At the r²SCAN level, amorphous Ni50Zr50 with one added La atom (geometry-optimized from the largest cavities, site average) (remark: a learned potential made the glass) shows a net atomic charge of La from Bader analysis, saddle point of the easiest hop of 0.65 e, an atomic volume of La from Bader analysis, saddle point of the easiest hop of 22.4 Å3, a La magmom at the transition state of the easiest hop of 0 μ_B and a distance from La to its nearest atom at the easiest hop's saddle of 2.58 Å. At the r²SCAN level, La diffusion by exchange with a vacancy in RhAl (rhodium aluminide) (Pm-3m, #221) (Rh-site substitutional–vacancy pair, vacancy also on the Rh site) shows a Bader atomic charge of lanthanum in the transition-state configuration of 1.11 e, a μ(La) at the transition state of 0 μ_B, a defect relaxation volume in the saddle-point configuration of 24.3 Å3, a shortest La–Rh separation in the transition-state geometry of 2.34 Å and a shortest La–Al separation in the transition-state geometry of 2.96 Å.